* MgCd in Pmma, r2SCAN structure, axes b < a < c: LAK + Boltzmann transport with a constant mean free path (remark: not checked against measurements) Δρ⊥/ρ0 (orbital, averaged over three axes, Bλ = 100 T·nm) 3.7 %, Δρ⊥/ρ0 (orbital, averaged over three axes, Bλ = 1000 T·nm) 83 %, orbital contribution to the longitudinal magnetoresistance at Bλ = 100 T nm, averaged over x, y and z 1.6 %, orbital contribution to the longitudinal magnetoresistance at Bλ = 1000 T nm, averaged over x, y and z 31 %
* ferroelectric orthorhombic HfO2, Ag_{i} migration, path: the lowest for long-range travel along one line, charge +1: hybrid DFT (HSE06) (remark: a rival form or path lies close; not checked against measurements) ΔP_min, lowest principal value of the transition-state elastic dipole tensor less the orientational average of the ground-state one (P > 0 for expansion) -7.6 eV, intermediate principal value of the saddle-point elastic dipole tensor relative to the orientation-averaged ground state (positive = expansive) 2.2 eV, ΔP_max, largest principal elastic dipole of the transition state after subtracting the orientation-averaged ground-state dipole (positive for dilatation of the crystal) 18.0 eV
* amorphous Ta2O5, reaction Ta-O + NH3 → Ta-NH2 + H-O of one molecule with one Ta-O bond, at one 1.92 Å bond picked for a low product, with the attacked Ta bonded to 5 O, and the leaving O to 2 Ta at an angle of 153° to the bond: transition-state theory on r2SCAN+rVV10 (remark: not checked against measurements; a learned potential made the glass; the search is unsure in glasses with a metal; the attacked bond doesn't fully break; no tunnelling or back reaction) log10 of the reaction rate constant k in s⁻¹ at 400 °C, starting from the molecular precursor state beside the bond 1.0, log₁₀ k_eff (effective rate per bond in s⁻¹, equilibrium with 1 bar gas, 400 °C) -2.2, log10 of the reaction rate constant k in s⁻¹ at 900 °C, starting from the molecular precursor state beside the bond 6.1, log₁₀ k_eff (effective rate per bond in s⁻¹, equilibrium with 1 bar gas, 900 °C) 0.9
* reaction of RhCl(CO)2 with N2H4 to form Rh(NH2NH)(CO)2 and HCl in the gas phase: transition-state theory with Eckart tunneling on PW6B95-D3(BJ)//ωB97X-D3(BJ) (remark: the same calculation in ωB97M-V missed its lab check on rates; overstated, as the saddle lies below the reactants; the pair may be trapped as a complex) log10 rate constant (cm3 molecule-1 s-1, 100 °C, high-P limit) -10.1, log10 rate constant (cm3 molecule-1 s-1, 200 °C, high-P limit) -10.6, log10 rate constant (cm3 molecule-1 s-1, 300 °C, high-P limit) -11.3, log10 rate constant (cm3 molecule-1 s-1, 400 °C, high-P limit) -11.9
* reaction MoCp2Cl* → MoCp2* + Cl* on Mo(110): RPBE//rev-vdW-DF2 (remark: the barrier may be far too high, as the path may not begin at the reactant's lowest pose) Ea from the adsorbed reactant 0.15 eV
* e + Ni(CO)3(OH2) → CO + Ni(CO)2(OH2)+ + 2e (dissociative ionization, gas phase): r2SCAN-D4//ωB97X-D3(BJ) (remark: not checked against measurements; the double hybrid and the other functionals disagree) reaction threshold energy from thermochemistry at 0 K 8.82 eV
* a-SiO2 with an OH site density of 4.1 sites/nm², reaction AcOH → OAc* + H* (by O-H scission, opening one of the surface's Si-O bonds; AcOH = acetic acid), 1.45 nm² cell, gas at 10 Pa: transition-state theory on optB88-vdW//r2SCAN+rVV10 (remark: r2SCAN+rVV10 missed its lab check on sticking probabilities; a lower path may exist; one patch of a glass that a learned potential made; the product can fall back, so it assumes a further step that takes 1 s; the slab has a lower form; with estimated vibrations) log₁₀ of the net reaction rate per surface site (s⁻¹) at 150 °C, side reactions ignored -5.7, log₁₀ of the net reaction rate per surface site (s⁻¹) at 250 °C, side reactions ignored -6.5, log₁₀ of the net reaction rate per surface site (s⁻¹) at 350 °C, side reactions ignored -7.8, log₁₀ of the net reaction rate per surface site (s⁻¹) at 450 °C, side reactions ignored -8.7
* cyclo[CH(SiCl)CHCHCHCH]* → Cp* + SiCl* on Ni-terminated δ-Ni2Si(100) (* = adsorbed, axes b < a < c): rev-vdW-DF2 (remark: this method missed its lab check) Ea from the adsorbed reactant 0.65 eV
* gas-phase reaction SiHMe3 + NH3 → SiMe3(NH2) + H2: CCSD(T)//PBE0-D3(BJ) enthalpy of reaction at 298 K -46.0 kJ mol⁻¹
* 4-atom Cu cluster on TiN(111) terminated by a complete O layer at the positions of the next N layer, lowest flat-lying form: r2SCAN+rVV10 (remark: an idealized termination) r_min(Cu-Cu) within the cluster 2.34 angstrom, shortest distance to a surface O atom 1.88 angstrom, net Bader charge of the cluster 1.37 e, ms of the cluster (Hirshfeld, net) 0.0 Bohr magnetons, adhesion energy of the cluster to the support, without cluster relaxation energy (positive = attractive) 3.35 eV
* reaction Ga(CF3)3(g) + e⁻ → Ga(CF3)2⁻(g) + CF3(g): ωB97M-V//ωB97X-D3(BJ) (remark: not checked against measurements) reaction threshold energy from thermochemistry at 0 K 0.13 eV
* hexagonal InN, Mo in an interstitial position: DFT (r2SCAN) (remark: the guest may have taken a host atom's site) QTAIM charge of the Mo atom with the defect in the +6 charge state 2.21 e
* (2×1) Si(001) with H termination everywhere else, band of the Si-Si stretch of SiH3 bonded to Si (mixed with the motion of the slab's own bonds; one mode per cell) at the reacting site after the step Si2H6(g) → SiH3* + SiH3* (at neighbouring atoms of two dimers in one row (bare Si and bare Ge)), 2.4 nm² cell: rev-vdW-DF2 (remark: not checked against measurements; the product may have lower forms; less sure, as it couples to atoms that were held) per-cell infrared absorption intensity for light polarized normal to the surface 0.1 km/mol
* I2 stacking fault on (0001) in a random wurtzite Zn0.917Mg0.083O alloy, without segregation: DFT (r2SCAN) rigid-body expansion along the fault-plane normal 0.028 angstrom
* TiAl in P4/mmm, free-standing 0.92 nm thick (111) film, indices of the four-atom cell, 4 atomic layers: DFT (r2SCAN) (remark: magnetic here, unlike the bulk, perhaps spuriously; functionals differ widely on its moments) maximum atomic magnetic moment 1.15 Bohr magnetons, lowest signed atom-resolved magnetic moment (positive along the largest moment) -0.02 Bohr magnetons, net magnetic moment per 8-atom cell (sum of atomic moments) 2.96 Bohr magnetons
* oxygen-vacancy–nitrogen complex near the interface of an amorphous Al2O3 film on amorphous InGaZnO4, 0.7 Å into the amorphous InGaZnO4 from interface 2: DFT (r2SCAN) (remark: one site in one model; a metastable level in HSE06; the glass itself may hold the carrier; includes a wider rearrangement of the stack; an unsure charge correction; the same calculation in HSE06 missed its lab check) defect level (+3/+2) above EV of a-InGaZnO4 0.83 eV
* hydrogen-free silicon oxycarbide glass with 9 atomic percent carbon (simulated as Si42C10O64), reaction Si-O + NH3 → Si-NH2 + H-O of one molecule with one Si-O bond, at the bond with the lowest transition state found: rev-vdW-DF2 on r2SCAN+rVV10 geometries (remark: barely checked against measurements; the glass is a bond-switching model; probably about 0.2 eV too low, to judge by coupled cluster on molecules; includes the molecule's move from another atom, where it may react more easily) reaction barrier measured from the molecule's most stable state beside the bond 0.87 eV
* amorphous Al2O3 between Mo(110) electrodes with 6.2 more O per nm², O atom (bonded to 2 Al at 1.73 to 1.84 Å and 1 Mg at 1.93 Å; bonded to the added Mg; 3.8 Å into the amorphous Al2O3 from the electrode's outer plane) at Mg on Al's site (2.5 Å into the amorphous Al2O3 from the electrode's outer plane) in a stack: r2SCAN ΔSCF (remark: atoms' shifts narrowly missed their lab check; one small model of the interface; the stack has a lower, rebuilt form; the shift's zero is unsure by a few tenths of an eV) EB(O 1s) − ⟨EB⟩(O 1s in defect-free amorphous Al2O3, 3–5.5 Å from the metal) -1.07 eV
* gas-phase dissociative ionization e⁻ + CoCl2(NCMe) → CoCl2⁺ + MeCN + 2 e⁻, NCMe: acetonitrile: B2GP-PLYP-D3(BJ)//ωB97X-D3(BJ) (remark: not checked against measurements) reaction threshold energy from thermochemistry at 0 K 11.54 eV
* hydrolytic cleavage of the B–F bond of [B(OH)3–F]⁻ by aqueous acid (H3O⁺), 3 further explicit waters, etchant at 1 mol/L, dissociative path: LC-ωPBE-D3(BJ)/SMD//B3LYP-D4 (remark: this method missed its lab check) Gibbs free energy barrier at 25 °C (largest rise from the reactants or any preceding minimum) 43.7 kJ mol⁻¹, lg(k/s⁻¹) per bond from Eyring theory at 25 °C and c(etchant) = 1 mol/L 5.1
* gaseous NbO2Cl, name: chlorodioxoniobium: binary-encounter-Bethe (BEB) theory on Hartree-Fock orbitals with an ωB97M-V threshold (remark: not checked against measurements; Hartree-Fock's electronic state may differ from DFT's) Maxwellian electron-impact ionization rate coefficient at Te = 2 eV 1.4e-16 m³/s, Maxwellian electron-impact ionization rate coefficient at Te = 3 eV 1.4e-15 m³/s, Maxwellian electron-impact ionization rate coefficient at Te = 5 eV 1.1e-14 m³/s, Maxwellian electron-impact ionization rate coefficient at Te = 10 eV 6.1e-14 m³/s
* ordered Sc0.125Al0.875N in Cm, #8, substitutional Si on the Sc site, an ordered alloy: r2SCAN with HSE06 band edges + a polaron self-interaction correction (remark: such peaks were too low in GaN; this method missed its lab check on levels) PL band maximum ħω_max for radiative capture of a VBM hole in charge state 0 4.28 eV
* a (100) superlattice of anatase TiO2 and SnO2, 1 and 1 cation planes in turn, stress-free, space group Pmma: DD-PBE0 on r2SCAN+rVV10 geometries (remark: not checked against measurements) theoretical energy band gap 3.8 eV
* glassy InGaZnO4, O atom (neighbours Ga at 1.89 Å (which has 4 O), Ga at 1.90 Å (4 O), In at 2.28 Å (6 O)), defect-free, quenched sample 5, 1 eV broadening, energy scale calibrated to ZnO's measured peak: r2SCAN with half a core hole (remark: not checked against measurements; a learned potential made the glass) X-ray absorption cross-section σ at O K-edge peak 1 of 3 1.15 Mb, O K-edge absorption cross section at the 2nd of 3 peaks 1.40 Mb, O K-edge XANES intensity at the top of peak 3 of 3 (as a cross section) 0.41 Mb
* hexagonal GeO2, substitutional Sn on the Ge site: hybrid DFT (HSE06) maximum stable charge state 1 e, minimum stable charge state 0.00 e
* reaction Ru(acac)2(CO)2(g) + 6 HCOOH(g) → Ru(s) + 18 CO(g) + 13 H2(g), acac: acetylacetonate: CCSD(T) with measured sublimation enthalpies ΔH_298K for the reaction 13.79 eV
* free film of anatase (I41/amd) TiO2, with water at a chemical potential of -1.0 eV from a free molecule's energy at 0 K, from bulk and surface energies alone: r2SCAN on r2SCAN+rVV10 geometries (remark: the same calculation in r2SCAN+rVV10 missed its lab check; probably wrong, as the bulk phases come out in the wrong order; rough under about 2 nm) thickness above which it is more stable than the rutile (P42/mnm) phase (at that phase's density) 0.56 nm
* amorphous SiO2 on β-Ga2O3(010), mean line of the regular Ga atoms inside the β-Ga2O3 in a stack: HSE06 ΔSCF (remark: one small model of the interface) difference of the Ga 2p binding energy from that of gaseous GaCl3 (the solid's counted from the valence band maximum of β-Ga2O3, and the gas's from the vacuum level) -11.57 eV
* cleavage of iodine from surface-bound SiH2I2, with SiH2I and I both staying adsorbed, on NbSi2(10-12) terminated by silicon: RPBE//rev-vdW-DF2 (remark: an adsorbate has partly split; it probably has a faster way to split) Ea from the adsorbed reactant 0.06 eV
* polar orthorhombic (Pca21) HfO2 with Ba on 3.12% of the cation sites and compensating vacancies on 1.56% of the O sites, clamped to the polar phase's (001) plane at +3% biaxial strain, in its own lowest orientation, one quasi-random Hf31BaO63 cell: DFT (LDA) (remark: not checked against measurements) shortest edge length of the pseudo-cubic unit cell 4.887 angstrom, intermediate pseudocubic lattice constant 5.128 angstrom, longest cell edge in the pseudocubic setting 5.358 angstrom
* RuSi in Pm-3m, free-standing 0.82 nm thick (110) film, 4 atomic layers: PBEsol on rescaled r2SCAN geometries (remark: this method missed its lab check on elements' work functions) work function 5.01 eV
* β-Si3N4, N vacancy defect, charge +2, spin 1/2, on the N site with 3 Si at a mean 1.73 Å, about Cs symmetry, nucleus: Si with 4 N at 1.72 to 1.76 Å, 2.96 Å from the atom with the most spin, mean of 4 alike: r2SCAN on HSE06 geometries (remark: this charge is never the stable one) net spin within the atom's Voronoi cell 0.002 electrons